DFT results

## Cd4GeSiO8 (space group P2/m), +2.4% biaxial strain in the (010) plane
DFT (r2SCAN) results
volume: 11.6 Å³ per atom

## Pb4SnSe3Te2 (space group No. 160), -1.5% biaxial strain in the (11-20) plane
PET-OMat-S (machine-learned potential) results
volume: 31.1 Å³ per atom

## ZrCoSi (space group No. 62), +1.2% biaxial strain in the (010) plane
hybrid DFT (HSE06) results
volume: 14.7 Å³ per atom

## FeNiPt2 (space group No. 2)
DFT (r2SCAN) results
volume: 13.6 Å³ per atom

## Ca3YNP2 (space group No. 71)
DFT (r2SCAN) results
volume: 22.3 Å³ per atom

## LiGeBiS3 (space group No. 156)
MACE-MPA-0 (machine-learned potential) results
volume: 21.6 Å³ per atom

## Ti2CrZn (space group No. 123)
MACE-MPA-0 (machine-learned potential) results
volume: 14.7 Å³ per atom

## LaCr2SiGeC (space group P4mm)
hybrid DFT (HSE06) results
volume: 15.5 Å³ per atom